DFT results

formula, space group, system, method, work function [eV]
Ta4W, "I4/m, No. 87", "(100) face, 7.3 Å film", PBEsol, 4.09